Computed values

Compound & Symmetry & System & Theory & Remark & Result \\
\hline
KAsO2 & No. 57 & (100) plane strained biaxially by +2%, remaining dimensions unchanged & PW91 & - & ΔE vs. the undeformed cell 3.792 meV atom⁻¹; average of the two in-plane principal stresses (tension taken as positive) 1.505 GPa \\
BaS & No. 194 & uniaxial strain ∥ [1-100]: +1.6% & PET-OMat-S (machine-learned potential) & - & ΔE vs. the undeformed cell 1.411 meV atom⁻¹; uniaxial stress (+ tensile, − compressive) 0.832 GPa \\
Ge2CO2 & No. 119 & (001) plane strained biaxially by +1%, remaining dimensions unchanged & r2SCAN+D3(BJ) & - & ΔE vs. the undeformed cell 2.437 meV atom⁻¹; average of the two in-plane principal stresses (tension taken as positive) 3.553 GPa \\
GeP & - & 2D form, biaxial in-plane strain ε = +2.4% & GGA-PBEsol & - & ΔE vs. the undeformed cell 10.79 meV atom⁻¹; average in-plane stress σ2D (+ tensile, − compressive) 2.164 N/m \\
Cs2RbBiF6 & No. 225 & +1.6% (001) biaxial strain & r²SCAN & - & ΔE vs. the undeformed cell 2.023 meV atom⁻¹; average of the two in-plane principal stresses (tension taken as positive) 1.125 GPa \\
ordered Na0.5Li0.5NbO3 & No. 146 & sheared by +1.5% between the [0001] and [11-20] axes & GGA-PBE & - & ΔE vs. the undeformed cell 0.171 meV atom⁻¹; shear stress τ 0.300 GPa \\
Ga5AlP3As3 & No. 6 & (010) plane strained biaxially by +3.6%, remaining dimensions unchanged & PET-OMAD-S+D3(BJ) (machine-learned potential) & - & ΔE vs. the undeformed cell 28.92 meV atom⁻¹; average of the two in-plane principal stresses (tension taken as positive) 5.755 GPa \\
ordered InP0.25As0.75 & No. 25 & (001) plane strained biaxially by +2.4%, remaining dimensions unchanged & GFN1-xTB (tight binding) & - & ΔE vs. the undeformed cell 11.14 meV atom⁻¹; average of the two in-plane principal stresses (tension taken as positive) 2.542 GPa \\
ordered TlGaSe0.5Te1.5 & No. 42 & +2% (100) biaxial strain & GGA-PBEsol & - & ΔE vs. the undeformed cell 3.423 meV atom⁻¹; average of the two in-plane principal stresses (tension taken as positive) 0.996 GPa \\
ordered In0.5Al0.5As0.875Sb0.125 & No. 6 & +1% (001) biaxial strain & GGA-PBE & - & ΔE vs. the undeformed cell 1.395 meV atom⁻¹; average of the two in-plane principal stresses (tension taken as positive) 0.811 GPa \\
Na2Pt & No. 194 & +1% (10-10) biaxial strain & MACE-MPA-0 (machine-learned potential) & - & ΔE vs. the undeformed cell 0.330 meV atom⁻¹; average of the two in-plane principal stresses (tension taken as positive) 0.254 GPa \\
SiO2 & P6222 & -3% biaxial strain in the (0001) plane & GGA-PBEsol & - & ΔE vs. the undeformed cell 11.40 meV atom⁻¹; average of the two in-plane principal stresses (tension taken as positive) -4.169 GPa \\
β-CuCl & - & +0.5% (0001) biaxial strain & GGA-PBE & - & ΔE vs. the undeformed cell 0.084 meV atom⁻¹; average of the two in-plane principal stresses (tension taken as positive) 0.314 GPa \\
NbP & I41md & -1% biaxial strain in the (001) plane & GGA-PBEsol & - & ΔE vs. the undeformed cell 3.646 meV atom⁻¹; average of the two in-plane principal stresses (tension taken as positive) -3.822 GPa \\
ZrSnTe4 & - & 2D form, biaxial in-plane strain ε = +3.2% & GGA-PBEsol & - & ΔE vs. the undeformed cell 16.05 meV atom⁻¹; average in-plane stress σ2D (+ tensile, − compressive) 1.598 N/m \\
HfZrO4 & Pmmn & +1% uniaxial strain along [100], other dimensions held & PET-OMat-S+D3(BJ) (machine-learned potential) & - & ΔE vs. the undeformed cell 1.307 meV atom⁻¹; uniaxial stress (+ tensile, − compressive) 3.691 GPa \\
spinel ZnGa2O4 & No. 227 & uniaxial strain ∥ [111]: +1% & GGA-PBEsol & - & ΔE vs. the undeformed cell 0.736 meV atom⁻¹; uniaxial stress (+ tensile, − compressive) 2.836 GPa \\
Sn2Si2CGe3 & No. 38 & uniaxial strain ∥ [010]: +1% & GFN1-xTB (tight binding) & - & ΔE vs. the undeformed cell 0.069 meV atom⁻¹; uniaxial stress (+ tensile, − compressive) 0.507 GPa \\
ZnTe & F-43m & +3% biaxial strain in the (001) plane, other dimensions held & MACE-MPA-0 (machine-learned potential) & - & ΔE vs. the undeformed cell 15.55 meV atom⁻¹; average of the two in-plane principal stresses (tension taken as positive) 2.581 GPa \\
rammelsbergite (NiAs2) & - & uniaxial strain ∥ [010]: +2.4% & PET-OMat-S (machine-learned potential) & - & ΔE vs. the undeformed cell 5.942 meV atom⁻¹; uniaxial stress (+ tensile, − compressive) 4.885 GPa \\
Na2Hf3Cl8 & R3m & +4.5% biaxial strain in the (11-20) plane & GGA-PBEsol & - & ΔE vs. the undeformed cell 16.17 meV atom⁻¹; average of the two in-plane principal stresses (tension taken as positive) 2.569 GPa \\
HfGeO4 & Cmmm & +3.6% shear strain between [001] and [100] & r²SCAN & - & ΔE vs. the undeformed cell 8.008 meV atom⁻¹; shear stress τ 6.538 GPa \\
Ba2ZrRuO6 & No. 225 & -3% (001) biaxial strain & SevenNet-0 (machine-learned potential) & - & ΔE vs. the undeformed cell 24.81 meV atom⁻¹; average of the two in-plane principal stresses (tension taken as positive) -9.906 GPa \\
ordered Hf0.375Ti0.625Si & No. 6 & +0.5% (001) biaxial strain & GGA-PBE & - & ΔE vs. the undeformed cell 0.648 meV atom⁻¹; average of the two in-plane principal stresses (tension taken as positive) 1.528 GPa \\
ordered Cd0.5Hg0.5Se & No. 115 & (001) plane strained biaxially by +1%, remaining dimensions unchanged & GGA-PBEsol & - & ΔE vs. the undeformed cell 1.630 meV atom⁻¹; average of the two in-plane principal stresses (tension taken as positive) 1.032 GPa \\
NbMoN2 & P-3m1 & -2.4% biaxial strain in the (10-10) plane & PET-MAD-S 1.6 (machine-learned potential) & - & ΔE vs. the undeformed cell 22.97 meV atom⁻¹; average of the two in-plane principal stresses (tension taken as positive) -14.66 GPa \\
La2LuAlO6 & No. 12 & uniaxial strain ∥ [010]: -1.2% & PET-OMat-S (machine-learned potential) & - & ΔE vs. the undeformed cell 1.225 meV atom⁻¹; uniaxial stress (+ tensile, − compressive) -2.534 GPa \\
PdNb2S6 & - & 2D form, biaxial in-plane strain ε = +3.6% & SCAN & - & ΔE vs. the undeformed cell 28.64 meV atom⁻¹; average in-plane stress σ2D (+ tensile, − compressive) 3.856 N/m \\
ZrTa2C3 & No. 11 & uniaxial strain ∥ [001]: -1% & SevenNet-0 (machine-learned potential) & - & ΔE vs. the undeformed cell 0.941 meV atom⁻¹; uniaxial stress (+ tensile, − compressive) -2.537 GPa \\
Zn6S5Se & No. 115 & [110] axis strained by +4.5%, remaining dimensions unchanged & r²SCAN & doubtful: it includes the strain energy of another functional's geometry & ΔE vs. the undeformed cell 5.378 meV atom⁻¹ \\
ordered Ga0.5Al0.5As0.5Sb0.5 & No. 156 & uniaxial strain ∥ [1-100]: +0.5% & r²SCAN & - & ΔE vs. the undeformed cell 0.204 meV atom⁻¹; uniaxial stress (+ tensile, − compressive) 0.499 GPa \\
HfVMn & No. 74 & uniaxial strain ∥ [001]: +2% & PET-OMat-S (machine-learned potential) & - & ΔE vs. the undeformed cell 2.005 meV atom⁻¹; uniaxial stress (+ tensile, − compressive) 2.148 GPa \\